At the a dielectric-dependent hybrid + spin-orbit coupling level, the junction between BiAl0.75Sc0.25O3 and NaSbO3 on SrTiO3(001) (remark: this method failed a lab check: barrier for electrons) shows a CBO (NaSbO3 − BiAl0.75Sc0.25O3) of -1.29 eV.